formula  symmetry  system  method  remark  result
4H-zinc sulphide  -  Cu_Zn, Wyckoff position 2b at (1/3, 2/3, 0.25)  HSE06 hybrid DFT  -  FWHM at 300 K of the luminescence from electron capture by a centre of charge 0 0.29 eV
MgAgSb (magnesium silver antimonide)  I-4c2  Sn_Sb  r2SCAN with HSE06 band edges  -  ε(-/0) − Ev 0.00 eV; Ec − ε(-/0) 0.29 eV
NaBS2  R-3c  interstitial H  DD-RSH-CAM  -  ε(-/+) − Ev 2.15 eV; Ec − ε(-/+) 2.49 eV
In4O12Sn3(-321)  P1  In2Sn2O6-terminated, with In2SnO5 beneath and, on the other side, O-terminated, with In2SnO5 beneath  r2SCAN meta-GGA  -  average surface energy 1.45 J m-2; isotropic part of the mean tensile surface stress 1.8 N/m
Al2Se3 (aluminium selenide)  Cc  Se_i  r2SCAN with HSE06 band edges  further charges may be stable  ε(2-/0) − Ev 1.74 eV; Ec − ε(2-/0) 1.15 eV
BrClHg2P  C2/m  V_Br  DD-RSH-CAM  -  ε(-/+) − Ev 2.26 eV; Ec − ε(-/+) 0.27 eV
monoclinic ZrO2  P21/c  La on Zr's site next to Nb on Zr's site  HSE06 hybrid DFT  the host may rearrange around La_Zr–Nb_Zr(+2); shallow levels aren't counted  maximum stable defect charge q 2 e
orthorhombic caesium sulfate  -  Ba_Cs, Wyckoff site 4c, atomic coordinates 0.01, 0.25, 0.2  r2SCAN with HSE06 band edges  further charges may be stable  zero-phonon line (ZPL) for hole capture at q = 0 5.34 eV; Franck-Condon shift dFC for capture of a hole by a center of charge 0 3.67 eV; mean phonon energy ħω for hole capture at q = 0 55 meV; lower bound on the electron–phonon coupling strength (Huang–Rhys S) for hole capture at defect charge 0 66.9; classical barrier height Eb for nonradiative h⁺ capture at q = 0 0.19 eV; emission maximum assuming radiative hole capture by a center of charge 0 1.67 eV
GexV1−xS (x = 0.625)  Pnma  random solid solution  HSE06 hybrid DFT  -  theoretical VBM–CBM gap 1.1 eV
Bi6NbO12(21-34)  R-3  terminated by 4 O, with Bi6NbO4 beneath  r2SCAN meta-GGA  -  mean of the two principal surface stresses (tension positive) -0.5 N/m
Mg2GaPN4  Pmn21  interstitial H  r2SCAN with HSE06 band edges  -  ε(-/+) − Ev 2.75 eV; Ec − ε(-/+) 1.30 eV
HfS5Sr2Zn(100)  Cmc21  HfS5Sr2Zn-terminated, with HfS5Sr2Zn beneath  r2SCAN meta-GGA  -  surface energy γ 0.8 J m-2